Compound  Symmetry  Case  Functional  Remark  Result
monocation [Ga(C₅H₇O₂)₂(H₂O)₂]⁺ in water solution  -  octahedral, singlet, ligand bound by 4 carbonyl O; ligand, in any protonation state: acetylacetonate  ωB97M-V/SMD//B3LYP-D4 with no outer waters  -  orbital energy of the HOMO -9.239 eV; LUMO energy (may be a diffuse state) 0.296 eV; solvation free energy (continuum model) -254.9 kJ mol⁻¹; electric dipole moment μ (centre-of-mass origin) 7.90 D
an O vacancy with added F near the interface of Al2O3 on 4H-SiC(0001)  -  0.8 Å into the amorphous Al2O3 from interface 1, the Si face, (0001), of 4H-SiC against Al2O3  HISS  one site in one model; not checked against measurements  fluorine binding energy (positive when bound, relative to the free atom) for a charge-conserving reaction at q = +1 6.86 eV
β-Si₃N₄(0001) (NH₂: 6.0 nm⁻², NH: 6.0 nm⁻²)  -  band of the rock of NH2 bonded to Si (mixed with the wag of NH2 bonded to Hf and Si; the higher in wavenumber of 2 such; 2 modes per cell) at the reacting site after the step N-H* + HfBr4 → N-HfBr3* + HBr, in-plane cell area of 1.5 nm²  DFT (PBEsol)  not checked against measurements; the product may have lower forms; rough, from few k-points  infrared band strength per cell, summed over the two in-plane axes 200 km/mol
thermal ALD, film: HfN, starting surface: HfN(100), mixed Hf/N termination, pulse sequence: HfCl₄, N₂H₄  -  doses: 10 Pa for 2 s then 100 Pa for 10 s, with 5 s purges  a mean-field microkinetic model on RPBE//rev-vdW-DF2 (worse than guessing on published processes)  this model missed its lab check; the model lacks some of a nitride's states, so a lack of growth may be false; saturation is unsure, as dense layers rebuild the surface; no growth of HfN; that may be false, as this functional puts deposition too far uphill  net growth per cycle (GPC) of Hf at 400 °C 0.051 atoms/nm²; net growth per cycle (GPC) of N at 400 °C 0.068 atoms/nm²
amorphous Ga-Zn oxide (Ga:Zn = 5:1)  -  O atom (bonded to 3 Ga at 1.87 to 1.98 Å), defect-free, quenched sample 7  HSE06 on r2SCAN geometries  such values missed their lab check; a learned potential made the glass  NQCC C_Q for ¹⁷O 4.50 MHz
monoclinic ZrO2  P21/c  C on O's site next to Ga on Zr's site, charge +2, at a 3-fold site of O, C1 symmetry, local vibrational mode: the 2nd highest of 2, mainly a stretch of O-C  r2SCAN meta-GGA  its lab check passed, but had no case like this  harmonic frequency ω 1175 cm⁻¹; harmonic wavenumber ν̃ with the defect's carbon-12 atom replaced by carbon-13 1146 cm⁻¹; harmonic vibrational frequency with ¹⁸O substituted for ¹⁶O at an O site 1.34 Å from the defect C atom 1155 cm⁻¹
GaSb (gallium(III) antimonide)  No. 216  Ga vacancy at the Ga-core 30° Shockley partial, Burgers vector 1/6⟨112⟩, line along ⟨110⟩, glide plane (111), core structure: glide set, with its core atoms paired along the line, one defect per 17.3 Å of line  HSE06 on r2SCAN geometries  the same calculation in r2SCAN missed its lab check in Si; includes the potential of a charged line, which depends on the cell; an electronic state is unsure  defect–dislocation binding energy at midgap E_F, q = -1 at the core and q = -3 in the bulk, positive for attraction 1.10 eV; E_b to the dislocation (q = -1, E_b > 0 attractive) 1.29 eV
reaction of InCl₂I with HI to form InClI₂ and HCl in the gas phase  -  -  ωB97X-D3(BJ)  -  r(In–Cl) of the reacting bond in the first reactant 2.29 angstrom; Mayer bond order of the first reactant's reacting indium–chlorine bond 1.04; first reactant's Hirshfeld charge on indium 0.58 e; length of the hydrogen–iodine bond that reacts in the second reactant 1.61 angstrom; Mayer bond order in reactant 2 of the H–I bond involved in the reaction 0.99
gaseous TeH(OtBu)  -  name: (tert-butoxo)hydridotellurium  binary-encounter-Bethe (BEB) theory on Hartree-Fock orbitals with an ωB97M-V threshold  not checked against measurements  σ_ion (total, electron impact, 70 eV) 16.9 Å²; σ_ion (total, electron impact, 100 eV) 16.4 Å²; σ_ion (total, electron impact, 200 eV) 12.9 Å²; σ_ion (total, electron impact, 500 eV) 7.48 Å²; σ_ion (total, electron impact, 1000 eV) 4.52 Å²
amorphous In-Ga oxide (In:Ga = 1:1)  -  O atom (bonded to 1 In and 2 Ga; 2.87 Å from the defect) at an O vacancy with one H 2.1 Å away (charge -1; as H on metal; the missing O was bonded to 2 In and 1 Ga; the metals nearest to the vacant site are Ga at 1.6 Å, In at 2.0 Å, In at 2.2 Å, In at 3.7 Å and Ga at 3.7 Å)  HSE06 on r2SCAN geometries  such values missed their lab check; a learned potential made the glass; it may ionize in a larger cell; metals trap two of the electrons, and in HSE06 such forms are almost never as stable as charge +1  NQCC C_Q for ¹⁷O 5.56 MHz
clean bixbyite-type Y₂O₃(111)  -  etch step CH3Cl(g) → CH3 (on 1 O) + Cl (on 3 Y) (CH3Cl breaking its C-Cl bond), simulation cell of 1.94 nm²  transition-state theory on HSE06-D3(BJ)//r2SCAN+rVV10  not checked against measurements; a lower path may exist  log10(r/s⁻¹) for barrier crossing per vacant site from the gas at 1 Torr and 250 °C -4.6; log10(r/s⁻¹) for barrier crossing per vacant site from the gas at 1 Torr and 600 °C -1.5; log10 of the rate constant in s⁻¹ for reaction from the adsorbed state at 25 °C -14.3; log10 of the rate constant in s⁻¹ for reaction from the adsorbed state at 250 °C -2.7; log10 of the rate constant in s⁻¹ for reaction from the adsorbed state at 600 °C 3.5
the reaction acac* + HCOOH* → Hacac* + HCOO* on Cu(111)  -  Hacac: acetylacetone (enol), acac: acetylacetonate  harmonic transition-state theory on rev-vdW-DF2  this method missed its lab check on barriers; no saddle, as the path falls straight to the products  log10 of the forward rate constant in site⁻¹ s⁻¹ at 200 °C and unit coverages 11.4; log10 of the forward rate constant in site⁻¹ s⁻¹ at 300 °C and unit coverages 11.2; log10 of the forward rate constant in site⁻¹ s⁻¹ at 400 °C and unit coverages 11.0; base-10 logarithm of the per-site reverse rate constant in s⁻¹ at 300 °C and unit coverages 7.2
cleavage of Si-O in Si(CH₂OH)(OH)₂-OSiH₃ by HF in water, Si(CH₂OH)(OH)₂-OSiH₃ being a cluster model of either a low-k film or a silane monolayer  -  3 extra explicit H2O, [etchant] = 1 M, associative pathway  PBE0-D3(BJ)/SMD//B3LYP-D4  this method missed its lab check  G(reactant complex) − G(separated reactants) at 25 °C 13.9 kJ mol⁻¹; ΔG‡(TS1) vs. separated reactants (Si–F formation, 25 °C) 49.6 kJ mol⁻¹; relative free energy ΔG of the adduct IM1 at 25 °C (separated reactants taken as zero) 38.6 kJ mol⁻¹; TS2 free energy vs. free reactants (2 H transfers, 25 °C) 38.5 kJ mol⁻¹; G(INT2, adduct) − G(separated reactants) at 25 °C 38.3 kJ mol⁻¹; relative Gibbs energy of TS3 (Si-O scission, 25 °C, separated reactants = 0) 42.9 kJ mol⁻¹
interstitial H in amorphous In-Al-Zn-O with an In:Al:Zn atomic ratio of 3:1:2  -  structure 3, 154 atoms per cell  HISS + transition-state theory with r2SCAN prefactors  a learned potential made the glass; the activation energy is too high, to judge by measurements on In-Ga-Zn oxides  base-10 logarithm of the defect diffusivity in cm²/s at 100 °C in the +1 charge state -22.1; base-10 logarithm of the defect diffusivity in cm²/s at 200 °C in the +1 charge state -17.5; base-10 logarithm of the defect diffusivity in cm²/s at 300 °C in the +1 charge state -14.5; base-10 logarithm of the defect diffusivity in cm²/s at 400 °C in the +1 charge state -12.4
the reaction TaF5* → TaF4* + F* on Si-terminated TaSi2(10-12) precovered with 15.7 Si per nm²  -  1.53 nm² cell  harmonic transition-state theory on r2SCAN+rVV10//rev-vdW-DF2  the same calculation in rev-vdW-DF2 missed its lab check on clean surfaces' barriers; the layer has a lower arrangement that the search missed; the surface itself rearranges; the layer is metastable  log10 γ at 300 °C, γ = reaction probability per gas-surface collision 0.0
Si₂H₆ on the hydroxylated (001) facet of monoclinic-phase HfO₂ bearing 7.6 bridging OH nm⁻²  -  associative (non-dissociative) adsorption at 0.95 nm⁻²  r2SCAN+rVV10  -  adsorption-induced vacuum level shift -0.06 eV
wurtzite-structure GaN containing 25 at.% magnesium and 8.33 at.% tungsten relative to total cations  -  zero stress, single Ga₃₂Mg₁₂W₄N₄₈ SQS, homogeneous polarization switching via the nonpolar h-BN-like phase  r2SCAN meta-GGA  the same calculation in r2SCAN+rVV10 missed its lab check; real films switch at far lower fields  intrinsic coercive field for forward switching, from the steepest slope of the energy path 29.3 MV/cm; backward-switching intrinsic E_c, from the steepest gradient of the energy–polarization path 26.6 MV/cm
otherwise clean GaAs(111)A with the 2×2 reconstruction  -  reaction AsH3(g) + Cl* → AsH2* + HCl(g) (exchange with a surface group; the molecule's H atom bonds to the surface group's Cl atom, and the rest of the molecule stays on the surface) at a surface Ga atom, H on an adjacent As, 1.66 nm² surface cell  HSE06-D3(BJ)//r2SCAN+rVV10  not checked against measurements  adsorption energy before reaction, E(adsorbed) − E(separated) -0.71 eV; reaction energy ΔE, separated reactants → separated products 0.88 eV; energy change from separated reactants to products still adsorbed on the surface 0.39 eV; ΔE_des of the gaseous product 0.49 eV
AlOs  No. 221  solute Hf atoms, rich limits from the elemental reference phases or the onset of spontaneous vacancy formation, neglecting secondary compound phases  RPBE on r2SCAN geometries  the same calculation in r2SCAN missed its lab check; this route is in doubt  Os-rich equilibrium activation enthalpy of diffusion via V_Os, with its most stable site as the zero of energy 5.13 eV; equilibrium activation energy for diffusion by the Os vacancy mechanism, relative to its most stable site (Al-rich limit) 3.22 eV
16-formula-unit anatase TiO₂ supercell with 1 S substituted for O  -  sp. gr. P1, zero external stress  DFT (PBEsol)  not checked against measurements; functionals give different space groups  frequency of the lowest optical mode at Γ in the 48-atom cell without LO-TO splitting 62 cm⁻¹; highest Γ-point optical phonon frequency (48-atom cell, without LO-TO splitting) 801 cm⁻¹
interstitial O in amorphous Ga-Zn oxide (Ga:Zn = 1:2)  -  charge 0, as a peroxide ion, with O bonded to Ga at 1.94 Å, Ga at 1.94 Å, and O bonded to Zn at 2.05 Å, Zn at 2.06 Å  r2SCAN meta-GGA  a learned potential made the glass; the holes would rather be in the valence band  oxygen–oxygen bond length 1.488 angstrom; highest harmonic vibrational frequency of the defect atoms (host fixed) 879 cm⁻¹; average Bader charge of those O atoms -0.72 e
a-InGaZnO (In:Ga:Zn = 3:2:1)  -  O atom (neighbours Ga at 1.82 Å (which has 4 O), Ga at 1.88 Å (5 O), In at 2.10 Å (5 O); 3.81 Å from the defect) at an O vacancy holding one H (charge -1; as H on metal; the missing O was bonded to 2 In, 1 Ga and 1 Zn; nearest metals Zn at 1.8 Å, Ga at 2.0 Å, In at 2.2 Å, In at 2.6 Å and In at 3.3 Å)  HSE06 on r2SCAN geometries  such values missed their lab check; a learned potential made the glass; it may ionize in a larger cell; metals trap two of the electrons, and in HSE06 such forms are almost never as stable as charge +1; includes a lasting rearrangement of the glass  NQCC C_Q for ¹⁷O 5.60 MHz; quadrupolar asymmetry parameter η_Q 0.33
Hf on Si's site near the interface of SiO2 on the polar faces of 4H-SiC  -  2.5 Å into the amorphous SiO2 from interface 2, the C face, (000-1), of 4H-SiC against SiO2, at a site bonded to 1 C + 3 O  HSE06 hybrid DFT  one site in one model; its rebonding leaves an atom further out short of a bond  net spin magnetic moment in charge state -1 1 Bohr magnetons; shortest interatomic distance from the Hf atom to a bonded neighbour, O, charge state -1 1.893 angstrom; IAO partial charge on Hf (charge state -1) 1.63 e; largest atomic Hirshfeld spin population, on C, charge state -1 0.58 Bohr magnetons
diamond(111), with one H on each top C atom  -  etch step (*C)3CH + H2O(g) → (*C)2CH(OH) + *CH (H2O breaking the C-C back bond), 0.88 nm² cell  transition-state theory on r2SCAN+rVV10  this method missed its lab check on barriers  log10(r/s⁻¹) for barrier crossing per vacant site from the gas at 1 Torr and 25 °C -103.7; log10(r/s⁻¹) for barrier crossing per vacant site from the gas at 1 Torr and 250 °C -57.9; log10(r/s⁻¹) for barrier crossing per vacant site from the gas at 1 Torr and 600 °C -33.4; log10 of the rate constant in s⁻¹ for reaction from the adsorbed state at 25 °C -98.5
beta-gallium sesquioxide  No. 12  niobium dopant on a gallium site (NbGa), charge +1, spin 1/2, on the Ga site with 6 O at a mean 2.00 Å, about Cs symmetry, nucleus: Nb with 6 O at 1.97 to 2.14 Å, part of the defect and with the most spin  HSE06 hybrid DFT  transition-metal guests' couplings missed their lab check; the orbital term is left out, and may be large  dipolar ⁹³Nb hyperfine coupling T (A∥ = A_iso + 2T) -105 MHz
SiO₂/Si₀.₅Ge₀.₅(001) interface with the Si₀.₅Ge₀.₅ strained to Si  -  Si dangling bond (backed by two Si and one Ge, a model of the Pb1 centre) near the interface, 1.0 Å into the Si0.5Ge0.5 from interface 1, total charge 0, reaction: Si• + H2O → Si-OH + H  RPBE  one path at one site in one model; the released atom ends up bonded, not free; an end point may not be fully relaxed; the products have a lower arrangement; the end differs between HSE06 and r2SCAN; not checked against measurements  reverse barrier 0.96 eV; energy of reaction (final minus initial state) 0.91 eV
cyclo[CH(SiCl₃)CHCHCHCH]* → cyclo[CH(SiCl₂)CHCHCHCH]* + Cl* on Si/Ti-terminated Ti₅Si₃(0001)  -  -  RPBE//rev-vdW-DF2  not checked against measurements; the program warned about an electronic state  energy change of the surface reaction, each species adsorbed on its own -2.07 eV
wurtzite ZnO  P63mc  Cu on Zn's site next to interstitial Li, charge 0, Cs symmetry, local vibrational mode: the 2nd highest of 7  HSE06 at r2SCAN's lattice  its lab check passed, but had no case like this  harmonic frequency ω 655 cm⁻¹
C54-TiSi₂(001), restructured from the clean surface, after adsorbing 15.3 S per nm²  -  removal of one surface atom as SiS(g), surface area of 1.57 nm² per cell  rev-vdW-DF2//r2SCAN+rVV10  not checked against measurements; a rebuilt layer, which a real surface needn't reach; an upper bound  removal energy of the most easily removed site found, with surface species providing any ligands 2.98 eV
borophosphosilicate glass with three B and two P to 14 Si (modelled as Si28B6P4O75)  -  reaction Si-O + H2S → Si-SH + H-O of one molecule with one Si-O bond, at one 1.62 Å bond picked as typical, with the attacked Si bonded to 4 O, and the leaving O to 2 Si at an angle of 143° to the bond  rev-vdW-DF2 on r2SCAN+rVV10 geometries  not checked against measurements; the glass is a bond-switching model  E(pre-reaction complex) − E(empty glass) − E(free molecule) 0.48 eV
sinoite (disilicon dinitride oxide)  -  vanadium dopant on a silicon site, charge -2, spin 3/2, about C1 symmetry, nucleus: Si with 1 O at 1.64 Å and 3 N at 1.65 to 1.75 Å, 3.1 Å from the atom with the most spin  r2SCAN on HSE06 geometries  -  net spin within the atom's Voronoi cell 0.010 electrons
solid Mn(C10H27Si3)(C9H21Si2) (C10H27Si3 has SMILES C[Si](C)(C)[C-]([Si](C)(C)C)[Si](C)(C)C, C9H21Si2 has SMILES C[Si](C)(C)C=C[CH-][Si](C)(C)C)  -  molecular crystal, SG P1̄, 2 f.u./primitive cell  rev-vdW-DF2  this method missed its lab check on differences between like compounds; probably too high, as the crystal has no thermal expansion or disorder  S_gas − S_solid at 298 K and 1 bar 253 J/(mol K)